Simulation summary

Q: What does PBEsol ΔSCF on r²SCAN+rVV10 geometries give for an O atom (bonded to C, and to Hf of the surface) of intact adsorbed W(CO)6 on HfO<sub>2</sub>(-111) (monoclinic, fluorinated, F coverage 18.3 nm⁻²) (surface concentration Γ = 0.76 nm⁻²) (remark: its lab check passed, but had no case like this; the surface is metastable, as it has a lower form; a bond of the surface opens)?
A: The O 1s BE (vs. E<sub>vac</sub> of the adsorbate-free surface, one-point calibration to experiment) is 539.66 eV and the oxygen 1s core-electron binding energy shift (ΔCEBE) from the same level in the substrate is 1.83 eV.

Q: What does transition-state theory on ωB97M-V//r²SCAN+rVV10 give for the etch step *In + *PH2 + HBr(g) → *In-Br + PH3(g) (HBr turning PH2 into PH3; once the site has reacted with 2 HBr) on (110)-oriented InP with a clean surface (surface unit cell of 1.47 nm²) (remark: not checked against measurements; a lower path may exist; the reference surface relaxed to a lower form)?
A: The log10 of the rate per empty site in s⁻¹ for gas-phase reactant at 1 Torr crossing the barrier at 250 °C is 4.7, the log10 of the rate per empty site in s⁻¹ for gas-phase reactant at 1 Torr crossing the barrier at 600 °C is 4.1, the log10 k (k in s⁻¹) at 25 °C, starting from the adsorbed state is 10.2, the log10 k (k in s⁻¹) at 250 °C, starting from the adsorbed state is 11.3 and the log10 k (k in s⁻¹) at 600 °C, starting from the adsorbed state is 11.8.

Q: What does DD-RSH-CAM give for Ta in an interstitial position in 3R-moly disulfide in R3m (remark: a lower state may be missing; spin-orbit coupling matters here, and is left out; a less sure level; may be too deep; less sure for a partly filled d or f shell; this method missed its lab check)?
A: The (+/0) defect level below the bottom of the conduction band is 0.18 eV.

Task: estimate the DFT (r2SCAN) result for Ti-doped Σ9 (114)[1-10] symmetric tilt grain boundary of fcc Rh (solute on the Rh site 3.4 Å away from the interface plane, boundary area of 1.23 nm² per solute atom) (remark: this method missed its lab check).
Answer: E<sub>seg</sub> relative to a substitutional site in bulk Rh (negative if bound) -0.10 eV

Task: estimate the r²SCAN+rVV10//rev-vdW-DF2 result for the reaction H2O2* → 2 OH* on Mo(110) precovered with 1.1 PhMe per nm² (1.75 nm² surface supercell) (remark: the same calculation in rev-vdW-DF2 missed its lab check on clean surfaces' barriers; a lower path, on which other bonds change too, may exist; no saddle, as the path falls straight to the products; a reactant or product has no intact minimum).
Answer: peak energy of the proposed pathway relative to the adsorbed products at infinite separation 5.61 eV and top of the proposed energy profile, with the gas-phase reactant as the zero of energy -1.02 eV

Task: estimate the DFT (r2SCAN) result for Se replacing O in beta-gallium sesquioxide (charge state +2, at the O site coordinated by 3 Ga at 1.84–1.94 Å).
Answer: Ga Bader charge (one atom, 3.0 Å from the defect center) 1.90 e, O Bader charge (mean of 2 atoms, 3.0 Å from defect centre) -1.29 e, O Bader charge (mean of 2 atoms, 3.1 Å from defect centre) -1.29 e, Ga QTAIM charge (single atom, 3.1 Å from the defect centre, lower-valued of 2 site types there) 1.91 e, partial charge q from Bader analysis of one Ga atom 3.1 Å away from the defect center, the higher in signed value of 2 types there 2.00 e and O Bader charge (one atom, 3.2 Å from the defect center) -1.27 e

Q: What does optB88-vdW//rev-vdW-DF2 give for the reaction SiH3N(CH3)2* → SiH2N(CH3)2* + H* on Si-terminated TaSi2(10-12) precovered with 11.8 Si per nm² (1.53 nm² cell) (remark: the same calculation in rev-vdW-DF2 missed its lab check on clean surfaces' barriers; the saddle has no imaginary mode on a rigid slab)?
A: The forward barrier E<sub>a</sub>,fwd, referenced to the adsorbed reactant is 0.73 eV and the E<sub>TS</sub> relative to the gas-phase reactant is -0.37 eV.

Task: estimate the r²SCAN-D4//rev-vdW-DF2 result for solid C4HF10Sb (SMILES FC(F)(F)[C](F)(F)[SbH][C](F)(F)C(F)(F)F) (molecular crystal, space group P21/c, 4 formula units per primitive cell, an ordered model of a disordered crystal) (remark: the same calculation in rev-vdW-DF2 missed its lab check on differences between like compounds; melting and decomposition are ignored).
Answer: log10 of the vapor pressure in Pa at -100 °C -1.5, log10 of the vapor pressure in Pa at -50 °C 2.4, log10 of the vapor pressure in Pa at 0 °C 4.8, log10 of the vapor pressure in Pa at 25 °C 5.7 and sublimation temperature T<sub>sub</sub> at a vapour pressure of 1 mmHg 219 K